First-principles data

With LAK on r2SCAN geometries, we obtain for 4H-SiC (P63mc) doped with antimony to 1.3×10²¹ cm⁻³ (2.78% of the silicon sites) (r2SCAN cell dimensions of the dopant-free crystal, periodic neutral dopants, k site 4-fold coordinated by C, local point group 3m, spin-orbit effects excluded) (remark: not checked against measurements; another form is close in energy, and other methods may prefer it) an electron Fermi energy referenced to the conduction band edge of 0.374 eV.
With transition-state theory on HSE06-D3(BJ)//r2SCAN+rVV10, we obtain for the reaction MoOF4 → MoOF3* + F* (opening one of the surface's Si-O bonds) on a-SiO₂ (4.1 OH/nm²) (1.45 nm² surface unit cell, gas-phase pressure of 10 Pa) (remark: r2SCAN+rVV10 missed its lab check on sticking probabilities; one patch of a glass that a learned potential made; the product can fall back, so it assumes a further step that takes 1 s; the slab has a lower form; with estimated vibrations) a log10 of net reaction events per site per second at 150 °C, disregarding competing reactions of 0.8, a log10 of net reaction events per site per second at 250 °C, disregarding competing reactions of -0.7, a log10 of net reaction events per site per second at 350 °C, disregarding competing reactions of -2.8 and a log10 of net reaction events per site per second at 450 °C, disregarding competing reactions of -4.3.
Calculations on a sodium interstitial in 2H-WSe₂ (P6₃/mmc) with r2SCAN+rVV10 with HSE06 band edges (remark: a lower state may be missing) yield a most positive stable charge of 1 e and a lowest thermodynamically stable charge state of 0.00 e.
With ωB97M-V//r2SCAN+rVV10, we obtain for H2O adsorbed on GaN(0001), with NH2 on three in four of the top Ga atoms and NH3 on the rest (coverage 0.95 per nm², intact) (remark: not checked against measurements; the slab has an unscreened polarization field) an electronic adsorption energy ΔE_ads, exothermic negative of -0.32 eV.
Calculations on an O atom (bonded to 2 In and 1 Zn; 3.16 Å from the defect) at an O vacancy holding two H (charge 0; as two H on metals; the missing O was bonded to 4 In; nearest metals In at 1.9 Å, In at 2.4 Å, In at 2.6 Å, In at 3.5 Å and In at 3.6 Å) in a-InGaZnO (In:Ga:Zn = 2:1:1) with LAK on r2SCAN geometries (remark: such values missed their lab check; a learned potential made the glass; includes a lasting rearrangement of the glass) yield a C_Q (e²qQ/h) of ¹⁷O of 4.53 MHz.
With ωB97X-D3(BJ), we obtain for gaseous HfBr(NMe2)3⁺ (doublet, cation of: bromotris(dimethylamido)hafnium) a Hf–Br distance of 2.492 Å, a shortest Hf–N bond length (central atom to ligand) of 1.983 Å, a longest centre–ligand distance r_max(Hf–N) of 2.226 Å, a smallest Br–Hf–N bond angle of 106 °, a largest Br–Hf–N bond angle of 118 ° and a narrowest N–Hf–N angle of 99 °.
With PBE0-D3(BJ)//ωB97X-D3(BJ), we obtain for the gas-phase ligand exchange Ir(acac)(CO)2 + Al(C2H5)3 → Ir(C2H5)(CO)2 + Al(C2H5)2(acac) (acac: acetylacetonate) (remark: not checked against measurements) an enthalpy of activation at 298 K (singlet pathway, from separated reactants) of -12.6 kJ/mol.
With HSE06, we obtain for Cl on O's site in amorphous In-Ga oxide (In:Ga = 1:5) (at an O site originally bonded to Ga at 1.89 Å, Ga at 1.93 Å, Ga at 2.06 Å, Ga at 2.28 Å) (remark: a learned potential made the glass; not checked against measurements; one site in one model; includes a lasting rearrangement of the glass; a lower form of another sort isn't counted) a reaction energy ΔE for V_O (charge 0) + ½Cl₂ → filled site (charge +1) with EF at the conduction band minimum (negative if favourable) of -1.79 eV and a reaction energy ΔE for V_O (charge +2) + ½Cl₂ → filled site (charge +1) with EF at the conduction band minimum (negative if favourable) of -1.50 eV.
Calculations on a Ga atom (bonded to 4 O; 3.42 Å from the defect) at interstitial H (charge -1; as H on metal; nearest metals In at 1.8 Å, In at 1.9 Å, Ga at 3.1 Å, In at 3.2 Å and In at 3.4 Å) in a-InGaO (In:Ga = 3:1) with LAK on r2SCAN geometries (remark: such values missed their lab check; a learned potential made the glass; usually not the lowest form at this charge; includes a lasting rearrangement of the glass) yield a ⁷¹Ga quadrupolar coupling constant C_Q of 14.4 MHz.
Calculations on Hf2PdH2 (I4/mmm) (r2SCAN structure) with r2SCAN + Boltzmann transport with a constant mean free path (remark: not checked against measurements) yield a three-axis-averaged transverse orbital Δρ/ρ(0) at Bℓ = 100 T nm (ℓ the mean free path) of 1.1 %, a three-axis-averaged transverse orbital Δρ/ρ(0) at Bℓ = 1000 T nm (ℓ the mean free path) of 33 %, an orbital Δρ/ρ (B ∥ I, three-axis average, Bℓ = 100 T nm) of 0.53 % and an orbital Δρ/ρ (B ∥ I, three-axis average, Bℓ = 1000 T nm) of 14 %.
Calculations on the reaction Ru(dmpd)2(g) + 3/2 CH3OH(g) → Ru(s) + 7 C2H4(g) + 3/2 CO(g) (dmpd: 2,4-dimethylpentadienyl) with r2SCAN+rVV10//rev-vdW-DF2 (remark: this method missed its lab check, putting depositions too far uphill) yield a reaction energy (electronic) of 5.38 eV, a ΔrG at 200 °C, pi = 1 bar for every gas of 0.04 eV, a ΔrG at 300 °C, pi = 1 bar for every gas of -0.96 eV and a ΔrG at 400 °C, pi = 1 bar for every gas of -1.94 eV.
Calculations on gaseous GeCl3(NEtMe) (name: trichloro(ethylmethylamino)germane) with ωB97X-D3(BJ) yield a Ge Hirshfeld charge of 0.45 e, a lowest Hirshfeld (stockholder) charge at any one chlorine centre of -0.15 e, a maximum Cl partial atomic charge (Hirshfeld) of -0.13 e and a stockholder (Hirshfeld) charge on the ethyl(methyl)amido ligand of -0.05 e.